Computed values

AlSi2C2N (P3m1) | r2SCAN+rVV10 | ρ 3.24 g/cm³ | E_hull (compound itself excluded from the hull) 34 meV/atom | cohesive energy per atom 6.34 eV/atom
Er6MgGe2S14 (P3) | DFT (r2SCAN) | ρ 5.65 g/cm³ | E_hull (compound itself excluded from the hull) 11 meV/atom [measured: Er6MgGe2S14 (hexagonal, P63): density = 5.706 g/cm³ (calculated from lattice parameters)]